Calculations on a substitutional antimony impurity at the tin site (Sb$_\text{Sn}$) (site 2 of 3) in monoclinic ordered Sn$_{0.5}$Ge$_{0.5}$Te (C2, monoclinic) (1-in-9 replacement) with HSE06 yield a theoretical widest gap near the Fermi level of 0.340 eV and a theoretical gap between filled and empty levels of 0.000 eV.
Calculations on monoclinic Cd$_{3}$SeTe$_{2}$ (Cm, monoclinic) with rev-vdW-DF2 yield a theoretical widest gap near the Fermi level of 0.364 eV and a theoretical gap between filled and empty levels of 0.364 eV.
With PBEsol, we obtain for a neutral missing iodine atom (V$_\text{I}$) in PbFCl-type BaFI (periodic cell with 24 atoms) a theoretical widest gap near the Fermi level of 3.107 eV and a theoretical gap between filled and empty levels of 0.407 eV.
Calculations on a substitutional calcium impurity at the magnesium site (Ca$_\text{Mg}$) in monoclinic Mg$_{2}$C$_{3}$ (C2/m, monoclinic) (1-in-24 replacement) with PBEsol (remark: doubtful: the cell isn't fully relaxed) yield a theoretical widest gap near the Fermi level of 1.554 eV and a theoretical gap between filled and empty levels of 1.554 eV.